Within r2SCAN meta-GGA, Sr2CuPtO6 (I4/m) is found to have a volume of 12.1 Å³/atom.